HSE06 on r2SCAN geometries run on amorphous InGaZnO4 of low density (4.75 g/cm³), In atom (bonded to 4 O; 2.91 Å from the defect) at interstitial H (charge -1; as a hydroxyl; nearest metals Zn at 2.4 Å, In at 2.6 Å, In at 2.6 Å, In at 2.9 Å and Zn at 3.2 Å) (remark: such values missed their lab check, which had only other elements; a learned potential made the glass; it may ionize in a larger cell; metals trap two of the electrons, and in HSE06 such forms are almost never as stable as charge +1; the sign means little, as η is near 1) finished: nuclear quadrupole interaction constant C_Q(¹¹⁵In) = 200 MHz
rev-vdW-DF2 run on CH2CHCH2 on Mo(321), 1.11 nm² cell finished: ΔE_f per adsorbate at 6.3 nm^-2 vs. CH4(g) and H2(g), mean = 2.32 eV, ΔE_f per adsorbate at 7.2 nm^-2 vs. CH4(g) and H2(g), mean = 2.52 eV
ωB97M-V//ωB97X-D3(BJ) run on the gas-phase ion-pair formation e⁻ + Mo(tBu)F5 → MoF5⁻ + tBu⁺ + e⁻ (remark: not checked against measurements) finished: thermochemical threshold E_th(0 K) = 4.14 eV
r2SCAN ΔSCF on r2SCAN+rVV10 geometries run on clean NiSi(010) (Pnma setting, b the shortest axis), C atom (in C4F6, which has no bond to the surface; bonded to 2 F and 2 C; one of 2 alike) of reacted octafluorocyclobutane (split into C4F6 (with no bond to the surface) and 2 × F (on Si)), coverage 0.89 per nm² (remark: its lab check passed, but had no case like this; the thin slab distorts; the surface is metastable, as it has a lower form; other products may be lower; a charge-transfer final state, so the main line may lie higher) finished: C 1s BE (vs. E_F, one-point calibration to experiment) = 290.53 eV
r2SCAN+rVV10 run on clean W(110) surface, reaction Hf(NEtMe)4 → C12H31HfN4* + H* (by C-H scission; Hf(NEtMe)4 = tetrakis(ethylmethylamido)hafnium) at a full inhibitor layer of pyridine (bound by pyridine → C5H4N* + ½ H2; 4.7 per nm²), 1.48 nm² cell (remark: not checked against measurements; the inhibitors move aside, over an unknown barrier) finished: reaction energy with the products still adsorbed, referenced to the separated reactants = 0.39 eV
r2SCAN ΔSCF run on amorphous In-Ga-Zn oxide (In:Ga:Zn = 4:2:3), Ga atom (neighbours O at 1.83, 1.84 and 1.87 Å; H at 1.64 Å; nearest metal Ga at 3.18 Å; 1.64 Å from the defect) at an O vacancy holding one H (charge +1; as H on metal; the missing O was bonded to 2 In and 2 Ga; nearest metals Ga at 1.8 Å, Ga at 2.1 Å, In at 2.5 Å, In at 2.5 Å and Zn at 3.2 Å) (remark: not checked against measurements; a learned potential made the glass; without the cell's charged background, about 0.2 eV higher per unit of positive charge) finished: Ga 2p XPS binding energy shift vs. the mean over Ga atoms in the defect-free film = 0.23 eV
transition-state theory on r2SCAN+rVV10 run on amorphous Si3N4 with 4.3 NH2 and 4.3 NH per nm², reaction [C6H5S]* + HfCl4 → Cl* + [C6H5S]HfCl3 at a full inhibitor layer of benzenethiol (bound by PhSH + NH2* → C6H5S* + NH3; 3.4 per nm²), less one molecule per cell,, 1.16 nm² cell, gas at 10 Pa (remark: not checked against measurements; an unconfirmed saddle; its edge-sharing tetrahedra may be unusually reactive; one patch of a glass that a learned potential made; the slab has a lower form; with estimated vibrations) finished: log10(A / s⁻¹) for the reaction from the adsorbed state at 250 °C = 13.1, decadic logarithm of the rate coefficient in s⁻¹ for reaction out of the adsorbed state at 250 °C = -5.4
ωB97M-V//ωB97X-D3(BJ) run on gaseous BiCl2, name: bismuth dichloride finished: contribution of bismuth 6p atomic orbitals to the molecular orbital holding the excess electron in the relaxed anion = 84 %, contribution of chlorine 3p atomic orbitals to the molecular orbital holding the excess electron in the relaxed anion = 14 %, r_rms (added-electron orbital, anion at its optimized geometry) = 1.9 angstrom